Calculated properties

Heusler MnCo2Sn, ε_biax = +3% in the (001) plane, all other strains zero
functional: HSE
remark: doubtful
strain-induced change in total energy: 14.09 meV/atom
⟨σ∥⟩ (tension positive): 4.357 GPa

Cu2ZnI4 (space group I-42m), +2% strain applied along the [100] axis
functional: GGA-PBEsol
strain-induced change in total energy: 0.796 meV/atom
uniaxial normal stress (compression negative): 0.433 GPa